Calculated properties

| Compound | Symmetry | System | Functional | Remark | Result |
|---|---|---|---|---|---|
| monoclinic HfO2 | P21/c, #14 | magnesium substitutional on hafnium next to interstitial copper (Mg_Hf–Cu_i), charge +2, spin 1/2, about C1 symmetry, nucleus: Cu with 4 O at 1.81 to 1.84 Å, 1 Mg at 2.49 Å and 1 Hf at 2.65 Å, part of the defect, 3.57 Å from the atom with the most spin | PBEsol on HSE06 geometries | transition-metal guests' couplings missed their lab check | isotropic ⁶³Cu hyperfine coupling a -11.0 MHz; axial ⁶³Cu hyperfine coupling b (A∥ = a + 2b) 3.15 MHz |
| α-cristobalite SiO2(101) with 4.9 single silanols per nm² | - | band of the O-H stretch of weakly hydrogen-bonded OH bonded to Si (the lower in wavenumber of 2 such; one mode per cell) at the reacting site before the step O-SiMe3* + AlMe3 → O-AlMe2* + SiMe4 (earlier: SiMe3(NMe2) binds at O-H and loses NMe2 as HNMe2), 1.6 nm² cell | GGA-PBEsol | such values missed their lab check in r2SCAN+rVV10 | harmonic wavenumber 3506 cm-1 |